Simulation summary

Within ωB97X-D3(BJ), the product complex for the gas-phase ligand-exchange reaction Mo(CH3)3Cl2 + Al(CH3)3 → Mo(CH3)4Cl + Al(CH3)2Cl (2S+1 = 2) is found to have a Al-Cl distance (bond that the reaction forms) of 2.27 Å and a Al-Cl Mayer bond order (bond that the reaction forms) of 0.63.